DFT results

MgO (#225), Na–Li complex (NaMg–LiMg), Q = 0, S = 1, pseudo-C2v symmetry
functional: r²SCAN on HSE06 geometries
remark: HSE06, which gave the structure, may spread the hole too far
spin population summed over all Li atoms: 0.00 electrons
spin population summed over all Mg atoms: -0.04 electrons
spin population summed over all Na atoms: 0.00 electrons
spin population summed over all O atoms: 2.04 electrons